{"formula": "rhombohedral Bi2MnTe4", "sg": "R-3m", "xc": "PBE0", "bulk modulus [GPa]": 17}
{"formula": "Nb2AlC MAX phase", "xc": "vdW-DF2", "bulk modulus [GPa]": 155, "experiment": "bulk modulus = 208 GPa (anvil cell compression)"}